Simulation summary

Crystal  Symmetry  Case  Theory  Result
LiY3S3Te2  P-62m  -  hybrid DFT (HSE06)  calculated electronic band gap 2.4 eV
Ga2AlInO6  R3  neutral aluminum vacancy defect, supercell size: 40 atoms, reference: pure elements  MACE-MPA-0 (machine-learned potential)  E_form 11.6 eV